Computed values

We ran DFT (PBEsol) on CuAl2-type Ta2Ni and found that its D(E) averaged from about 0.2 eV below to about 0.2 eV above EF is 0.988 states/eV per atom, its polarization-averaged intraband plasma energy is 3.959 eV, its free-carrier plasma energy in the ab plane is 3.726 eV, its intraband plasma frequency ωp (E ∥ c) is 4.388 eV, its directionally averaged resistivity–mean free path product is 9.997 10⁻¹⁶ Ω m² and its basal-plane ρλ is 11.13 10⁻¹⁶ Ω m². When intermetallic BaAu3Ga2 [P6/mmm] (cell parameters taken from BaPd3Ga2) is calculated with DFT (PBEsol), the D(E) averaged from about 0.2 eV below to about 0.2 eV above EF is 0.466 states/eV per atom, the polarization-averaged intraband plasma energy is 5.424 eV, the free-carrier plasma energy in the ab plane is 4.229 eV, the intraband plasma frequency ωp (E ∥ c) is 7.245 eV, the directionally averaged resistivity–mean free path product is 12.79 10⁻¹⁶ Ω m² and the basal-plane ρλ is 16.26 10⁻¹⁶ Ω m². When yttrium scandium aluminum nitride (YSc2AlN4) [Pmmm] is calculated with DFT (PBEsol), the average volume per atom is 11.3 Å³/atom. When intermetallic TaW5 [Cmmm] is calculated with TPSS, the ΔHf is -0.06 eV per atom. When platinum aluminum germanide (PtAlGe) [F-43m] is calculated with r2SCAN+SOC (remark: doubtful), the D(E) averaged from about 0.4 eV below to about 0.4 eV above EF is 0.379 states/eV per atom. When intermetallic PdCd2Au [Fmmm] is calculated with AM05, the average volume per atom is 17.3 Å³/atom. We ran SevenNet-0 (machine-learned potential) on Ba4Pd4Te3Se [Imm2] and found that its ΔHf is -1.20 eV per atom. When La2CuGeAl6 [P4mm] is calculated with LAK, the average volume per atom is 20.6 Å³/atom. When gallium aluminum arsenide (GaAl4As5) [I-4m2] is calculated with TASK, the calculated Eg is 2.43 eV. We ran PBEsol+DMFT on intermetallic NiAu2Zn3 [P4/mmm] and found that its maximum long-time d-shell magnetic moment in the paramagnetic phase is 0.049 μB, its largest instantaneous d-shell magnetic moment is 0.872 μB and its quasiparticle mass renormalization is 1.116. When Sn5S2Se2Te [R3m] ((10-10) plane strained biaxially by -2.4%) is calculated with DFT (PBEsol), the lowest zone-center optical phonon frequency (negative if imaginary) is 16.77 cm-1. When Ba4N2FI [R-3m] is calculated with DFT-LDA, the hole eff. mass (directional harmonic avg.) is 2.350 mₑ. We ran HSE06+D3(BJ) on BS [P-3m1] and found that its calculated Eg is 3.02 eV. Measurements on BS (rhombohedral (r-BS), R-3m) find an optical gap of 3.1 eV (powder, absorption onset at 400 nm, p-type, UV-vis absorption). We ran MACE-MPA-0+D3(BJ) (machine-learned potential) on K2NaTaO8 [I-42m] (remark: doubtful: it relaxed to a cell whose proportions differ from the given one's by over 8%) and found that its bulk modulus is 38 GPa. We ran WC on intermetallic CaRuAl2 [P4/mmm] (cell parameters taken from CaRuGa2) and found that its D(E) averaged from about 0.2 eV below to about 0.2 eV above EF is 0.368 states/eV per atom and its mean Fermi velocity ⟨vF⟩ is 4.509 10⁵ m/s. When AgCuZnSiTe2Se2 [P1] is calculated with DFT (PBEsol), the CBM effective mass is 0.08 mₑ.